DFT results

TcP2O7 (P21) | DFT-r2SCAN | me* 6.90 m0